| Crystal | Method | Remark | ΔrE for separately adsorbed species [eV] |
|---|---|---|---|
| elementary step cyclo[C(CH2CH3)CH2CH2CH2CH2CH2]* → cyclo[C(CH2CH3)CH2CH2CH2CH2CH]* + H* on the Mo(111) surface | r²SCAN+rVV10//rev-vdW-DF2 | not checked against measurements | -0.63 |